DFT results

## Ti3VIn2 in P-3m1
r²SCAN results
bare Drude plasma energy: 2.13 eV
unscreened plasma energy (minimum over polarisation directions): 1.89 eV
lowest plasmon energy: 14.56 eV
solar absorptance of an opaque sample: 47 %
visible light transmittance of a 10 nm film: 21 %
spectral extent of optical hyperbolicity: 0.00 eV

## La5In in Cmmm
r²SCAN results
real part of the dielectric function at 633 nm: -17
imaginary part of the dielectric function at 633 nm: 22

## orthorhombic PdIrFe2 in Pmmm
r²SCAN results
DOS(EF) (with SOC): 0.57 per eV per atom

## tetragonal ZnNi12Mn3 in P4/mmm
r²SCAN results
volume per atom: 11.1 Å3/atom